DFT results

RuIrCu [P4/nmm], (100) surface, 10.7 Å film; MACE-MPA-0 (machine-learned potential); surface energy 2.49 J m-2
Ag3 Ba1 Sb2 [C2/m, monoclinic], (110) face, 4.4 Å thin film; HSE06 (remark: doubtful: it includes the strain energy of another functional's geometry); surface energy 0.53 J m-2
Au1 Cu1 Pt1 Ti1 [I-4m2, tetragonal], (100) face, 11.7 Å thin film; PET-MAD-S 1.6 (machine-learned potential); surface energy 1.88 J m-2
Au2 S4 Sn1 Sr1 [I222, orthorhombic], (010) face, 19.0 Å thin film; r2SCAN-L (remark: doubtful: it includes the strain energy of another functional's geometry); surface energy 0.37 J m-2
Ni1 Pd2 Sn4 [R-3m, rhombohedral], (10-11) face, 10.8 Å thin film; HSE06 (remark: doubtful: it includes the strain energy of another functional's geometry); surface energy 0.82 J m-2
β-RbCrCl3 [C2/m], (100) surface, 12.0 Å film; MACE-MPA-0 (machine-learned potential) (remark: not the ground state); surface energy 0.12 J m-2
Cd1 Pb1 S1 Te1 [R3m, rhombohedral], (11-20) face, 6.3 Å thin film; PBEsol; surface energy 0.27 J m-2
Mn1 Ni2 [I4_1/amd, tetragonal], (001) face, 5.4 Å thin film; PBEsol; surface energy 2.49 J m-2
Ge3Si2C [P3m1], (11-20) surface, 9.2 Å film; r2SCAN+rVV10 (remark: doubtful: it includes the strain energy of another functional's geometry); surface energy 0.74 J m-2
Zr2NiCu [P21/m], (010) surface, 8.3 Å film; PBEsol; surface energy 2.03 J m-2
MnAuO3 [P21/m], (100) surface, 17.8 Å film; PET-OMat-S (machine-learned potential) (remark: not the ground state); surface energy 0.99 J m-2
Cd1 Mg1 Te4 Zn2 [R3m, rhombohedral], (11-20) face, 11.0 Å thin film; HSE06; surface energy 0.26 J m-2